Simulation summary

compound; space group; case; theory; isotropic HFCC of ⁷Li [MHz]; axial component b of the ⁷Li hyperfine tensor (A∥ = A_iso + 2b) [MHz]; ⁷Li quadrupolar coupling constant C_Q [MHz]; spin density integrated over the atom's Voronoi cell [electrons]
alpha-quartz SiO2; P3221; C on Si's site next to interstitial Li, charge 0, spin 1/2, about C1 symmetry, nucleus: Li with 4 O at 1.70 to 2.26 Å, part of the defect, 2.87 Å from the atom with the most spin; DD-PBE0 on HSE06 geometries; 6.56; 1.08; 0.28; 0.009
wurtzite GaN; P63mc; Li on Ga's site next to interstitial F, charge -2, spin 1/2, about Cs symmetry, nucleus: Li with 1 F at 1.76 Å and 3 N at 2.01 to 2.06 Å, part of the defect, 2.87 Å from the atom with the most spin; r2SCAN on HSE06 geometries; -1.09; 1.28; -0.30; 0.001